{"compound": "SiO2-covered Si(001)", "system": "Si atom (bonded to 3 O at 1.58 to 1.59 Å and 1 F at 1.68 Å; bonded to the added F; 1.4 Å into the amorphous SiO2 from the interface) at a regular Si-Si bond with added F (charge +1; 0.2 Å into the amorphous SiO2 from the interface) in a stack", "method": "HSE06 ΔSCF", "remark": "atoms' shifts narrowly missed their lab check; one small model of the interface; the frozen core made Si's shifts 12% too large in test molecules; includes this model's interface dipole", "Si 2p BE shift (zero at the mean line inside defect-free Si) [eV]": 5.53}